Calculated properties

## Y₂ZrC₃ in P3̄m1, trigonal, on the lattice of Y2ZrN3
DFT-PBEsol results
density of electronic states g(E) within roughly 0.2 eV on either side of the Fermi level: 0.550 states/eV per atom

## NbMo2S3Se3 in Cm
mTASK results
density of electronic states g(E) within roughly 0.2 eV on either side of the Fermi level: 0.283 states/eV per atom